Simulation summary

NaCrTe2 in P63mc, (10-11) surface by r2SCAN (remark: may be polar) → surface formation energy 0.5 J/m²
tetragonal Co2Fe2Ga2NbZr(101) in #115 by r2SCAN+rVV10 → surface formation energy 2.4 J/m²
corundum-type Ti2O3 in R-3c, (11-20) surface by r2SCAN → surface formation energy 1.4 J/m²
cubic ordered LaSb0.75As0.25(100) in #221 by r2SCAN+rVV10 → surface formation energy 0.7 J/m²
rhombohedral Ga2SnTe(11-26) in #160 by r2SCAN+rVV10 → surface formation energy 0.5 J/m²
cubic CoPd4Sn4Zr4(111) in #215 by r2SCAN → surface formation energy 1.7 J/m²
triclinic Ba3LaMo3O12(001) in #2 by r2SCAN+U → surface formation energy 0.5 J/m²
TiTaN3 in Ibca, (111) surface by r2SCAN → surface formation energy 1.2 J/m²
cubic Co2Rh(331) in #227 by r2SCAN → surface formation energy 2.5 J/m²
orthorhombic CaCo3O6(021) in #63 by r2SCAN → surface formation energy 1.5 J/m²
hexagonal Fe3LiO9Pt2(10-10) in #193 by r2SCAN+U → surface formation energy 1.4 J/m²
O3-type NaCrS2 in R-3m, (10-17) surface by r2SCAN → surface formation energy 0.6 J/m²
BaSO4 in F-43m, (110) surface by r2SCAN (remark: perhaps lowered by a distortion) → surface formation energy 0.3 J/m²
orthorhombic CuS2Y(101) in #62 by r2SCAN → surface formation energy 0.6 J/m²
orthorhombic Pd2V(012) in #62 by r2SCAN → surface formation energy 1.9 J/m²
KBa3Ir2NbO12 in R3m, (11-20) surface by r2SCAN → surface formation energy 1.0 J/m²